Computed values

H solute at a Σ17 [001](410) symmetric tilt GB in fcc Cu, one solute per 0.79 nm² of boundary area
functional: DFT-PBEsol
remark: only its sign in r2SCAN was checked against measurements
Rice-Wang change in work of separation per solute atom, solute at its most stable site on either fracture surface (negative if embrittling): -0.37 eV

HfSiO4-on-silicon system with (001) substrate orientation, Si atom (bonded to 1 O at 1.62 Å and 3 Si at 2.38 to 2.45 Å; 0.4 Å into the Si from the interface) in a stack
functional: HSE06 ΔSCF
remark: atoms' shifts narrowly missed their lab check; one small model of the interface; the frozen core made Si's shifts 12% too large in test molecules
Si 2p chemical shift from the average binding energy in the bulk-like region of the elemental Si: 0.83 eV

pristine (110) facet of Ta, ordered monolayer of the phosphonic acid C12H27O3P (R-PO(OH)2 → RPO3* + H2, R = dodecyl), coverage 3.72 molecules nm⁻², 2 per surface cell
functional: optB88-vdW on rev-vdW-DF2 geometries
remark: not checked against measurements
average reaction energy per adsorbate (uncoated surface and gas as reference, negative = favourable): -5.46 eV

dried amorphous SiO2 surface with strained, exposed Si and a free OH density of 1.4 nm⁻², Cl atom (bonded to Mo; Cl-Mo 2.24 Å) of intact adsorbed MoOCl4, adsorbate coverage of 0.69 per nm²
functional: PBEsol ΔSCF on r2SCAN+rVV10 geometries
remark: its lab check passed, but had no case like this; one small patch, and a learned potential made the glass; the surface is metastable, as it has a lower form; at best metastable, as a reacted form is lower; less sure, as electrons probably drifted into a level that the hole pulls down
E_B(Cl 2p3/2) (adsorbate-free surface E_vac = 0, calibrated to one experimental line): 205.96 eV

a-InGaO (In:Ga = 1:1), Ga atom (bonded to 4 O; 3.50 Å from the defect) at an O vacancy holding one H (charge -1; as H on metal; the missing O was bonded to 1 In and 2 Ga; nearest metals Ga at 1.9 Å, Ga at 2.1 Å, In at 2.2 Å, In at 3.5 Å and Ga at 3.7 Å)
functional: DFT-r2SCAN
remark: such values missed their lab check; a learned potential made the glass; metals trap two of the electrons, and in HSE06 such forms are almost never as stable as charge +1
gallium-71 quadrupolar coupling C_Q: 24.2 MHz
asymmetry parameter of the nuclear quadrupole interaction: 0.59

a-Ga2O3, O atom (bonded to 3 Ga at 1.82 to 1.99 Å), melt-quench model no. 2, without defects
functional: LAK on r2SCAN geometries
remark: such values missed their lab check; a learned potential made the glass
¹⁷O quadrupolar coupling constant C_Q: 4.65 MHz

aqueous conversion of [NbO(C3H2O4)(OH)(H2O)2] (distorted octahedral, singlet, ligand bound by 2 carboxyl O) to [NbO(C3H3O4)(OH)2(H2O)] (octahedral, singlet, ligand bound by 2 carboxyl O, protonated at carboxyl O), balanced by liquid water; ligand, in any protonation state: malonate
functional: ωB97M-V/SMD//B3LYP-D4 with no outer waters
remark: not checked against measurements
standard Gibbs energy change at 25 °C: 0.7 kJ/mol

gas-phase reaction Nb(NtBu)(NEt2)3 → Nb(NtBu)H(NEt2)2 + EtN=CHMe
functional: ωB97M(2)//PBE0-D3(BJ)
remark: not checked against measurements; the saddle lies below the separated products
one-step activation enthalpy at 298 K: 160.4 kJ/mol

a-InZnO (In:Zn = 1:3), O atom (bonded to 1 In and 3 Zn; 3.71 Å from the defect) at interstitial H (charge -1; as H on metal; nearest metals Zn at 1.7 Å, Zn at 1.8 Å, Zn at 2.5 Å, Zn at 2.6 Å and Zn at 3.0 Å)
functional: DFT-r2SCAN
remark: such values missed their lab check; a learned potential made the glass; usually not the lowest form at this charge; includes a lasting rearrangement of the glass
¹⁷O quadrupolar coupling constant C_Q: 1.86 MHz
asymmetry parameter of the nuclear quadrupole interaction: 0.83

the second transition state in the aqueous cleavage of the Si-O bond of Si(OH)3-OAl(OH)3⁻ (a cluster model of a silicate of Al) by HF with H3O⁺, 3 further explicit waters, etchant at 1 mol/L, its parts already together, associative path; at this point: 2 H transfers
functional: ωB97M-V/SMD//B3LYP-D4
Si-O Wiberg bond order (bond to the leaving group): 0.73
q_IAO(central Si): 1.90 e
IAO-derived partial atomic charge on the O being displaced: -1.07 e

monoclinic HfZrO4 in Pc, No. 7, substitutional F on the O site adjacent to substitutional N on the O site, polar orthorhombic phase, alternating Hf and Zr (001) layers, charge state +2, one O site coordinated by 2 Hf (2.04–2.13 Å) and 1 Zr (2.17 Å), the other by 2 Zr (2.04–2.16 Å) and 1 Hf (2.13 Å)
functional: DFT-r2SCAN
remark: such values missed their lab check
initial-state O 1s BE shift vs. pristine bulk (one atom, 1.8 Å from defect center): 2.18 eV
initial-state O 1s BE shift vs. pristine bulk (one atom, 2.5 Å from defect center): 0.56 eV
initial-state O 1s BE shift vs. pristine bulk (one atom, 2.6 Å from defect center): 0.31 eV
initial-state O 1s BE shift vs. pristine bulk (one atom, 2.7 Å from defect center): 0.40 eV
initial-state O 1s core-level binding-energy shift relative to the perfect crystal (single atom 3.2 Å from the defect center, lower value of the 2 inequivalent sites at that distance): 0.44 eV
initial-state O 1s core-level shift (CLS, binding-energy scale) from pristine bulk for one atom in the shell 3.2 Å from the defect center, higher in value of the shell's 2 site classes: 0.51 eV

fluorinated monoclinic HfO2(001), with 7.6 bridging F per nm², C atom (bonded to 3 H and O) of intact adsorbed MeOH, coverage 0.95 per nm²
functional: r2SCAN on r2SCAN+rVV10 geometries
remark: one of several forms of this termination; the surface is metastable, as it has a lower form
ground-state q_Bader(C): 0.41 e
Bader charge of C with the core hole (hole charge included): -0.60 e
extra electrons in the adsorbate's Bader volumes with the core hole relative to the ground state (overestimate of charge transfer): 0.12